When ordered In0.625Ga0.375P0.5As0.5 (Cm, no. 8) (+1.5% biaxial strain in the (010) plane) is calculated with HSE06, the calculated Eg is 0.80 eV.
We ran HSE06 on In4Al2P3Sb2As (R3) and found that its calculated Eg is 0.52 eV.
We ran HSEsol on the ytterbium palladium gold antimonide Yb2PdAuSb2 (P-4m2, no. 115) and found that its calculated Eg is 0.00 eV.
We ran PBEsol on the indium sulfide In3S4 (Fd-3m, no. 227) and found that its calculated Eg is 0.00 eV.
When CoNi3GeSi3 (R3, no. 146) (+3% biaxial strain in the (0001) plane, other dimensions held) is calculated with PBEsol, the calculated Eg is 0.00 eV.
We ran HSE06 on Rb2InGaAs2O (Cm, no. 8) (at 2 GPa) and found that its calculated Eg is 1.85 eV.
We ran LDA on SnS2 (P21/c) and found that its calculated Eg is 1.89 eV. In the lab, SnS2 (2H) shows a band gap of 2.18 eV.
We ran r²SCAN+rVV10 on ordered GeSe0.5Te0.5 (Cm, no. 8) and found that its calculated Eg is 0.69 eV.